We ran r2SCAN on Er2CuGe4O12 in P-1, no. 2 and found that its electron mass 14° off the [1−10] direction is 4.5 mₑ, its electron effective mass m_e* at 7° from the (001) normal is 11 mₑ and its electron mass 10° off the [110] direction is 34 mₑ.